Computed values

According to HISS, extra C atom at an interstitial site near the amorphous HfO$_{2}$/amorphous InGaZn$_{4}$O$_{7}$ interface (4.3 Å into the amorphous HfO2 from interface 1, bonded to 3 O at charge +4, bonded to 1 Hf + 2 O at charge +2) (remark: one site in one model; a metastable level in HSE06; includes a wider rearrangement of the stack; not converged with the cell's size; the same calculation in HSE06 missed its lab check) has a trap energy E$_{T}$ − E$_{V}$ for the +3/+2 transition, with respect to the a-InGaZn$_{4}$O$_{7}$ valence band of 2.88 eV.